Al0.25Ga0.75N grown pseudomorphically on GaN(0001), Ga atom (bonded to 3 N at 1.86 to 1.87 Å; 2.4 Å from the defect's centre; 3.4 Å into the Al0.25Ga0.75N from the interface at the N face (000-1) of GaN) at an N vacancy (charge +3; 4.1 Å into the Al0.25Ga0.75N from the interface at the N face (000-1) of GaN) in a stack by HSE06 ΔSCF (remark: atoms' shifts narrowly missed their lab check; one small model of the interface; the alloy is an ordered stand-in) → ΔEB(Ga 2p) relative to the same atom in the defect-free system 1.96 eV
amorphous gallium zinc oxide with an atomic Ga:Zn ratio of 5:1, Ga atom (with a share of the trapped electrons; neighbours O at 1.84, 1.91 and 1.94 Å; nearest metal Ga at 2.40 Å; 3.2 Å from the defect) at interstitial H (charge -1; as a hydroxyl; nearest metals Ga at 2.5 Å, Ga at 2.8 Å, Ga at 2.8 Å, Ga at 2.8 Å and Zn at 3.2 Å) by HSE06 ΔSCF on r2SCAN geometries (remark: not checked against measurements; a learned potential made the glass; metals trap two of the electrons; without the cell's charged background, about 0.2 eV higher per unit of positive charge) → Ga 2p BE shift vs. mean Ga BE of the defect-free film -0.44 eV
amorphous In-Ga-Zn oxide (In:Ga:Zn = 10:1:1), Ga atom (neighbours O at 1.91, 1.92, 1.99, 2.00 and 2.02 Å; nearest metal In at 3.01 Å), defect-free, quenched sample 6 by LAK ΔSCF on r2SCAN geometries (remark: not checked against measurements; a learned potential made the glass) → Ga 2p BE shift vs. mean Ga BE of the defect-free film 0.03 eV
amorphous In-Ga-Zn-O (In:Ga:Zn = 2:1:2), Ga atom (neighbours O at 1.86, 1.94, 1.95 and 2.01 Å; H at 1.71 Å; nearest metal Zn at 2.87 Å; 1.71 Å from the defect) at an O vacancy holding one H (charge -1; as H on metal; the missing O was bonded to 2 In and 1 Ga; nearest metals Ga at 1.6 Å, In at 1.6 Å, In at 2.8 Å, Ga at 3.2 Å and Zn at 3.5 Å) by r2SCAN ΔSCF (remark: not checked against measurements; a learned potential made the glass; it may ionize in a larger cell; metals trap two of the electrons, and in HSE06 such forms are almost never as stable as charge +1; without the cell's charged background, about 0.2 eV higher per unit of positive charge) → Ga 2p BE shift vs. mean Ga BE of the defect-free film -0.28 eV
GaN/SiO2 heterostructure formed on the polar surfaces of GaN, Ga atom (bonded to 3 N at 1.85 to 1.87 Å; 0.0 Å from the defect's centre; 1.1 Å into the GaN from the interface at the Ga face (0001) of GaN) at a Ga dangling bond (backed by three N) (charge +1; 1.1 Å into the GaN from the interface at the Ga face (0001) of GaN) in a stack by HSE06 ΔSCF (remark: atoms' shifts narrowly missed their lab check; one small model of the interface) → ΔEB(Ga 2p) relative to the same atom in the defect-free system 1.96 eV
amorphous Al2O3 on amorphous InGa3Zn2O8, Ga atom (bonded to 3 O at 1.86 to 1.98 Å and 1 Zn at 2.39 Å; 1.4 Å from the defect's centre; 0.6 Å into the amorphous InGa3Zn2O8 from the interface) at an O vacancy (charge 0; 0.2 Å into the amorphous InGa3Zn2O8 from the interface) in a stack by HSE06 ΔSCF (remark: atoms' shifts narrowly missed their lab check; one small model of the interface) → EB − ⟨EB⟩ for Ga 2p (average taken inside the amorphous InGa3Zn2O8 without the defect) -0.79 eV
wurtzite GaN, Ca–vacancy defect pair (CaGa–VN), charge 0, atom: Ga with 3 N at 1.92 to 1.96 Å, 1.9 Å from the defect by PBEsol ΔSCF on r2SCAN geometries (remark: such values missed their lab check, which had only other elements) → Ga 2p XPS chemical shift relative to the defect-free host 0.20 eV
amorphous In-Ga oxide (In:Ga = 1:5), Ga atom (with a share of the trapped electrons; neighbours O at 1.93, 1.96 and 2.00 Å; nearest metal Ga at 2.62 Å; 1.3 Å from the defect) at an O vacancy (charge 0; the missing O was bonded to 1 In and 2 Ga; nearest metals Ga at 1.3 Å, Ga at 1.4 Å, In at 2.6 Å, Ga at 3.3 Å and In at 3.7 Å) by HSE06 ΔSCF on r2SCAN geometries (remark: not checked against measurements; a learned potential made the glass) → Ga 2p BE shift vs. mean Ga BE of the defect-free film -0.27 eV